Relaxed structures from a DFT study of Be on C's site next to S on C's site in C (Fd-3m)

They can include metastable forms, forms that only their symmetry keeps from distorting, and reference structures, such as a clean host or a free molecule. Many lattices were held, and may come from another functional. Learned potentials proposed many of the starting structures, and made any amorphous part.

A supercell with the defect (1 Be, 214 C and 1 S atoms, charge -1, net moment 1 μB), relaxed in HSE06:
216
Lattice="0 0 10.6793 0 -10.6793 0 10.6793 0 0" pbc="T T T"
C 0.441 -10.237 0.445
C 4.008 -10.232 0.444
C 7.57 -10.239 0.445
C 2.222 -8.461 0.447
C 5.807 -8.477 0.447
C 9.328 -8.471 0.444
C 4.093 -6.763 0.365
C 0.397 -6.716 0.447
C 7.562 -6.677 0.444
S 2.294 -4.964 0.41
C 5.791 -4.892 0.446
C 9.336 -4.897 0.444
C 0.415 -3.085 0.447
C 4.046 -3.067 0.445
C 7.567 -3.111 0.445
C 2.227 -1.327 0.444
C 5.801 -1.319 0.444
C 9.336 -1.327 0.444
C 6.686 -9.355 1.331
C 10.221 -9.359 1.337
C 3.114 -9.344 1.334
C 4.922 -7.592 1.312
C 8.448 -7.569 1.334
C 6.675 -5.784 1.334
C 10.219 -5.79 1.334
C 8.451 -4.003 1.336
C 3.12 -2.21 1.333
C 6.689 -2.211 1.337
C 10.217 -2.207 1.332
C 1.334 -0.442 1.336
C 4.9 -0.439 1.334
C 8.453 -0.444 1.334
C 1.311 -7.595 1.353
C 4.925 -3.981 1.352
C 1.245 -3.915 1.387
Be 3.274 -5.944 1.487
C 2.224 -10.234 2.226
C 5.788 -10.233 2.225
C 9.338 -10.24 2.225
C 0.424 -8.478 2.224
C 4.004 -8.457 2.222
C 7.563 -8.458 2.225
C 5.787 -6.674 2.222
C 9.336 -6.679 2.228
C 0.424 -4.896 2.24
C 7.564 -4.894 2.226
C 2.226 -3.093 2.239
C 5.808 -3.094 2.223
C 9.339 -3.112 2.226
C 0.442 -1.329 2.226
C 4.009 -1.327 2.227
C 7.57 -1.329 2.225
C 2.141 -6.757 2.301
C 4.087 -4.811 2.301
C 1.33 -9.352 3.119
C 4.893 -9.342 3.113
C 8.452 -9.346 3.116
C 3.093 -7.587 3.134
C 6.672 -7.563 3.113
C 10.226 -7.57 3.118
C 1.318 -5.803 3.132
C 4.917 -5.762 3.133
C 8.451 -5.786 3.117
C 3.133 -3.988 3.131
C 6.682 -4 3.119
C 10.223 -4.006 3.123
C 1.336 -2.214 3.122
C 4.9 -2.217 3.117
C 8.455 -2.222 3.117
C 3.116 -0.441 3.117
C 6.676 -0.443 3.115
C 10.232 -0.446 3.117
C 0.443 -10.238 4.007
C 4.006 -10.233 4.007
C 7.564 -10.234 4.005
C 2.226 -8.474 4.024
C 5.782 -8.452 4.003
C 9.34 -8.457 4.006
C 0.426 -6.673 4.021
C 4.003 -6.672 4.004
C 7.563 -6.675 4.007
C 2.226 -4.896 4.002
C 5.804 -4.896 4.023
C 9.338 -4.896 4.011
C 0.445 -3.115 4.007
C 4.003 -3.096 4.021
C 7.568 -3.112 4.007
C 2.226 -1.328 4.011
C 5.787 -1.33 4.006
C 9.345 -1.336 4.006
C 3.112 -9.353 4.904
C 6.673 -9.343 4.893
C 10.232 -9.347 4.895
C 1.331 -7.568 4.9
C 4.892 -7.561 4.893
C 8.451 -7.566 4.895
C 3.114 -5.784 4.893
C 6.683 -5.782 4.904
C 10.224 -5.788 4.904
C 1.337 -4.007 4.895
C 4.898 -4.001 4.899
C 8.455 -4.005 4.898
C 3.118 -2.214 4.904
C 6.677 -2.223 4.894
C 10.235 -2.226 4.896
C 1.335 -0.445 4.898
C 4.896 -0.442 4.895
C 8.455 -0.445 4.895
C 2.225 -10.239 5.787
C 5.785 -10.232 5.783
C 9.344 -10.236 5.785
C 0.442 -8.458 5.785
C 4.004 -8.454 5.785
C 7.562 -8.455 5.784
C 2.223 -6.675 5.785
C 5.784 -6.674 5.785
C 9.338 -6.676 5.787
C 0.443 -4.896 5.786
C 4.005 -4.893 5.785
C 7.57 -4.895 5.787
C 2.226 -3.113 5.786
C 5.788 -3.112 5.785
C 9.346 -3.115 5.785
C 0.445 -1.337 5.785
C 4.006 -1.328 5.787
C 7.566 -1.334 5.784
C 1.333 -9.35 6.671
C 4.895 -9.343 6.672
C 8.453 -9.346 6.673
C 3.112 -7.564 6.674
C 6.673 -7.565 6.672
C 10.23 -7.569 6.672
C 1.333 -5.786 6.675
C 4.894 -5.782 6.674
C 8.452 -5.786 6.672
C 3.116 -4.003 6.675
C 6.68 -4.003 6.671
C 10.234 -4.006 6.675
C 1.336 -2.225 6.675
C 4.899 -2.22 6.672
C 8.457 -2.225 6.674
C 3.116 -0.442 6.671
C 6.676 -0.443 6.673
C 10.234 -0.447 6.674
C 0.444 -10.237 7.563
C 4.006 -10.236 7.558
C 7.565 -10.234 7.563
C 2.221 -8.465 7.556
C 5.784 -8.454 7.562
C 9.342 -8.458 7.563
C 0.439 -6.682 7.558
C 4.003 -6.673 7.566
C 7.566 -6.676 7.558
C 2.224 -4.893 7.564
C 5.795 -4.891 7.556
C 9.336 -4.897 7.557
C 0.446 -3.116 7.566
C 4.012 -3.109 7.557
C 7.567 -3.113 7.563
C 2.228 -1.326 7.556
C 5.788 -1.332 7.563
C 9.346 -1.336 7.564
C 3.117 -9.355 8.443
C 1.327 -7.587 8.438
C 6.685 -5.786 8.443
C 10.212 -5.79 8.437
C 4.918 -3.997 8.437
C 3.12 -2.203 8.436
C 4.9 -0.439 8.45
C 10.231 -9.35 8.453
C 6.674 -9.344 8.452
C 4.896 -7.565 8.45
C 8.449 -7.57 8.45
C 3.109 -5.779 8.459
C 1.337 -4.007 8.454
C 8.454 -4.005 8.452
C 6.681 -2.221 8.452
C 10.235 -2.225 8.456
C 1.335 -0.444 8.452
C 8.456 -0.446 8.453
C 2.225 -10.235 9.341
C 5.789 -10.234 9.341
C 9.342 -10.238 9.343
C 0.437 -8.467 9.342
C 4 -8.472 9.327
C 7.564 -8.458 9.342
C 2.212 -6.705 9.324
C 5.803 -6.67 9.327
C 9.331 -6.685 9.34
C 0.403 -4.907 9.32
C 4.035 -4.882 9.324
C 7.565 -4.895 9.341
C 2.238 -3.073 9.32
C 5.798 -3.107 9.341
C 9.341 -3.114 9.342
C 0.444 -1.331 9.342
C 4.015 -1.321 9.34
C 7.568 -1.333 9.343
C 8.449 -9.352 10.233
C 1.334 -9.349 10.235
C 4.899 -9.35 10.23
C 3.129 -7.588 10.22
C 6.68 -7.569 10.231
C 10.206 -7.593 10.234
C 1.209 -5.877 10.159
C 4.918 -5.799 10.22
C 8.449 -5.789 10.232
C 6.679 -4.003 10.235
C 10.219 -4.007 10.234
C 3.207 -3.879 10.159
C 1.337 -2.21 10.233
C 4.923 -2.197 10.233
C 8.454 -2.222 10.233
C 3.119 -0.439 10.232
C 6.683 -0.439 10.233
C 10.232 -0.445 10.234
